crystal & symmetry & case & functional & remark & result \\
\hline
cubic Y2O3 & Ia-3 & Ca on Y's site next to a vacancy of O, charge 0, spin 1/2, on the Y site with 6 O at a mean 2.28 Å, about C1 symmetry, nucleus: O with 4 Y at 2.25 to 2.32 Å, 4.54 Å from the atom with the most spin & HSE06 hybrid DFT & - & ¹⁷O Fermi contact term -9.36 MHz; ¹⁷O anisotropic HFCC A$_{aniso}$ (A∥ = A$_{iso}$ + 2A_aniso) -2.37 MHz; e²qQ/h for ¹⁷O 0.54 MHz; asymmetry parameter η 0.78; atomic spin population (Voronoi partitioning) 0.036 electrons; integrated s spin density inside the atomic PAW sphere 0.001 electrons \\
bixbyite In$_2$O$_3$ & No. 206 & zinc-on-indium substitution adjacent to a nitrogen-on-oxygen substitution, charge +4, C1 symmetry, further mode above the host's phonon bands: the 3rd highest of 3 calculated, largest on an O with 4 In as neighbours & r2SCAN meta-GGA & the defect has a further local mode, which wasn't calculated & harm. freq. 645 1/cm \\